Simulation summary

| formula | system | functional | remark | Voronoi spin population of the atom [electrons] |
|---|---|---|---|---|
| w-aluminum nitride | pair made of a Mg-for-Al substitution and a C-for-N substitution, charge 0, spin 1, about Cs symmetry, nucleus: C with 3 Al at 1.95 to 2.03 Å and 1 Mg at 2.24 Å, part of the defect and with the most spin | r²SCAN on HSE06 geometries | the ground state is unsure | 1.266 |